DFT results

transition-state theory on ωB97M-V//r²SCAN+rVV10 gives Hf(NO3)4 adsorbed on a full inhibitor layer of acetylacetone (enol) (bound by Hacac + NH2* → C5H7O2* + NH3; 3.4 per nm²) on a-Si3N4 surface bearing 4.3 NH2 groups and 4.3 NH groups per nm² (1.16 nm² surface unit cell, gas-phase pressure of 10 Pa) (remark: not checked against measurements; one patch of a glass that a learned potential made; the slab has a lower form; with estimated vibrations) a log10 of the equilibrium fractional coverage of the molecular (non-dissociated) precursor state at 250 °C, ignoring its reactions of -1.8.
transition-state theory on r²SCAN+rVV10 predicts that Hf(NO3)4 adsorbed on a full inhibitor layer of aniline (bound by aniline → C6H6N* + ½ H2; 1.9 per nm²) on bare Ru(0001) (1.57 nm² cell, gas at 10 Pa) (remark: not checked against measurements; with estimated vibrations) has a log10 of the equilibrium fractional coverage of the molecular (non-dissociated) precursor state at 250 °C, ignoring its reactions of 0.0.
transition-state theory on r²SCAN+rVV10 predicts that (cyclopentadienyl)tris(dimethylamido)hafnium adsorbed on a full inhibitor layer of 1,3-dimethylimidazol-2-ylidene (bound by IMe → C5H7N2* + ½ H2; 3.4 per nm²) on bare Cu(111) (1.48 nm² cell, gas at 10 Pa) (remark: not checked against measurements; with estimated vibrations) has a log10 of the equilibrium fractional coverage of the molecular (non-dissociated) precursor state at 250 °C, ignoring its reactions of -8.2.
transition-state theory on ωB97M-V//r²SCAN+rVV10 predicts that tricarbonyl(trimethylenemethane)ruthenium adsorbed on a full inhibitor layer of benzotriazole (bound by benzotriazole + OH* → C6H4N3* + H2O; 2.1 per nm²), less one molecule per cell, on amorphous SiO2 with 4.1 OH/nm² (1.45 nm² surface unit cell, gas-phase pressure of 10 Pa) (remark: not checked against measurements; one patch of a glass that a learned potential made; the reference layer relaxed to a lower form; the slab has a lower form; with estimated vibrations) has a log10 of the equilibrium fractional coverage of the molecular (non-dissociated) precursor state at 250 °C, ignoring its reactions of -6.8.
transition-state theory on rev-vdW-DF2//r²SCAN+rVV10 gives MoCl5 adsorbed on a full inhibitor layer of (dimethylamino)dimethyl(octyl)silane (bound by SiMe2(nOct)(NMe2) → SiC11H26N* + CH3*; 1.3 per nm²) on clean (110) facet of W (1.48 nm² surface unit cell, gas-phase pressure of 10 Pa) (remark: not checked against measurements; the inhibitors move aside, over an unknown barrier; with estimated vibrations) a log10 of the equilibrium fractional coverage of the molecular (non-dissociated) precursor state at 400 °C, ignoring its reactions of 0.0.
transition-state theory on r²SCAN+rVV10 predicts that (cyclopentadienyl)tris(dimethylamido)zirconium adsorbed on amorphous HfO2 with 6.7 OH per nm² (1.19 nm² cell, gas at 10 Pa) (remark: not checked against measurements; includes a rearrangement of the surface; one patch of a glass that a learned potential made) has a log10 of the equilibrium fractional coverage of the molecular (non-dissociated) precursor state at 250 °C, ignoring its reactions of -2.3.
transition-state theory on r²SCAN+rVV10 predicts that CF3COOH adsorbed on amorphous Al2O3 with 7.2 OH/nm² (1.11 nm² surface unit cell, gas-phase pressure of 10 Pa) (remark: not checked against measurements; one patch of a glass that a learned potential made; the slab has a lower form) has a log10 of the equilibrium fractional coverage of the molecular (non-dissociated) precursor state at 250 °C, ignoring its reactions of -0.8.
transition-state theory on r²SCAN+rVV10 predicts that MoO2Cl2 adsorbed on a full inhibitor layer of trimethylamine (bound by NMe3 → C3H8N* + ½ H2; 3.3 per nm²) on clean (110) facet of Mo (1.54 nm² surface unit cell, gas-phase pressure of 10 Pa) (remark: not checked against measurements; with estimated vibrations) has a log10 of the equilibrium fractional coverage of the molecular (non-dissociated) precursor state at 400 °C, ignoring its reactions of 0.0.
transition-state theory on r²SCAN+rVV10 predicts that tricarbonyl(trimethylenemethane)ruthenium adsorbed on a full inhibitor layer of pyridine (bound by pyridine → C5H4N* + ½ H2; 4.5 per nm²), less one molecule per cell, on bare TiN(100) (1.78 nm² cell, gas at 10 Pa) (remark: not checked against measurements; with estimated vibrations) has a log10 of the equilibrium fractional coverage of the molecular (non-dissociated) precursor state at 250 °C, ignoring its reactions of -9.9.